Q: What does r2SCAN+rVV10 give for the neutral Sn self-interstitial in Sn₄AsTe₂S (No. 10) (32-atom cell, from the pure elements)?
A: The defect formation enthalpy ΔH_f is 1.58 eV.

Task: estimate the DFT-LDA result for the neutral Sb self-interstitial in RbSbS₂ (No. 2) (32-atom cell, from the pure elements) (remark: doubtful: it includes the strain energy of another functional's geometry).
Answer: defect formation enthalpy ΔH_f 1.54 eV